DFT results

When an O atom (bonded to 2 Ga and 1 Zn; 2.80 Å from the defect) at an O vacancy holding one H (charge -1; as H on metal; the missing O was bonded to 3 In and 1 Ga; nearest metals Ga at 2.0 Å, In at 2.2 Å, In at 2.3 Å, In at 2.7 Å and In at 3.0 Å) in amorphous InGaZnO4 of low density (5.53 g/cm³) is calculated with HSE06 on r2SCAN geometries (remark: such values missed their lab check; a learned potential made the glass; metals trap two of the electrons, and in HSE06 such forms are almost never as stable as charge +1), the nuclear quadrupole coupling constant C_Q of ¹⁷O is 5.09 MHz.

When an O atom (bonded to 4 In; 3.41 Å from the defect) at interstitial H (charge -1; as H on metal; nearest metals In at 1.9 Å, In at 2.0 Å, Ga at 3.0 Å, In at 3.1 Å and In at 3.4 Å) in amorphous In-Ga oxide (In:Ga = 3:1) is calculated with DFT-r2SCAN (remark: such values missed their lab check; a learned potential made the glass; usually not the lowest form at this charge; includes a lasting rearrangement of the glass), the nuclear quadrupole coupling constant C_Q of ¹⁷O is 2.27 MHz and the electric field gradient asymmetry parameter is 0.74.